Computed values

compound  symmetry  case  method  remark  Voronoi spin population of the atom [electrons]
4H-CSi  P63mc  native Si interstitial, 4H polytype, charge +3, spin 1/2, about C3v symmetry, nucleus: C with 4 Si at 1.82 to 1.90 Å, 4.1 Å from the atom with the most spin, mean of 3 alike  r2SCAN on HSE06 geometries  this charge is never the stable one  0.024
m-HfO2  -  complex of N in an interstitial position and a Si dopant on a Hf site, charge 0, spin 1/2, about C1 symmetry, nucleus: Hf with 6 O at 2.03 to 2.21 Å and 1 N at 2.32 Å, 2.32 Å from the atom with the most spin  DD-PBE0 on HSE06 geometries  this charge is never the stable one  -0.001
c-Si  -  C in an interstitial position, charge +1, spin 1/2, about C2v symmetry, nucleus: C with 3 Si at 1.77 to 1.85 Å, part of the defect and with the most spin  r2SCAN on HSE06 geometries  -  0.538
α-quartz SiO2  P3221  F on O's site next to Ge on Si's site, charge 0, spin 1/2, about C1 symmetry, nucleus: Si with 4 O at 1.61 to 1.62 Å, 2.98 Å from the atom with the most spin  PBEsol on HSE06 geometries  -  0.003
β-N4Si3  -  complex of a C dopant on a N site and a B dopant on a Si site, charge +1, spin 1/2, on the N site with 3 Si at a mean 1.73 Å, about C1 symmetry, nucleus: Si with 4 N at 1.70 to 1.90 Å, 2.71 Å from the atom with the most spin  r2SCAN on HSE06 geometries  -  0.006